DFT results

We ran DFT-r2SCAN on the (130) facet of orthorhombic Zr₃ZnN in Cmcm, no. 63 and found that its E_vac − EF is 3.71 eV.
When the (101̄2) facet of Laves phase Ti₂Ni₃Si (non-spin-polarized) is calculated with DFT-PBEsol, the E_vac − EF is 3.86 eV.
We ran DFT-r2SCAN on the (112̄0) facet of trigonal V₂Ru₃In in P3̄m1, no. 164 and found that its E_vac − EF is 4.65 eV.
When the (011) facet of monoclinic Sm₂W₃Si₄ in P2₁/c, no. 14 is calculated with DFT-r2SCAN, the E_vac − EF is 3.40 eV.
We ran DFT-r2SCAN on the (101) facet of orthorhombic ErMnGe in Pnma, no. 62 and found that its E_vac − EF is 3.23 eV.
When the (100) facet of tetragonal HoNi₄In₆ in I4̄2m, no. 121 (non-spin-polarized) is calculated with DFT-r2SCAN, the E_vac − EF is 4.08 eV.
We ran DFT-r2SCAN on the (101̄1) facet of trigonal Zr₆O in P3̄1m, no. 162 and found that its E_vac − EF is 3.27 eV.
We ran DFT-PBEsol on the (210) facet of orthorhombic Mo₂IrB₂ in Pnnm, no. 58 and found that its E_vac − EF is 4.46 eV.
When the (201) surface of MgPd6Sb in P4/mmm is calculated with DFT-r2SCAN, the E_vac − EF is 4.61 eV.
When the (01-15) surface of Li2Mg2Cu in R-3m is calculated with DFT-r2SCAN, the E_vac − EF is 3.73 eV.
When the (010) facet of triclinic Ti₂Ta₄Nb₅ in P1̄, no. 2 is calculated with DFT-r2SCAN, the E_vac − EF is 4.14 eV.
When the (131) facet of C49 titanium disilicide is calculated with DFT-r2SCAN, the E_vac − EF is 4.49 eV. When TiSi2 (Fddd) is measured, the work function is 3.95 eV.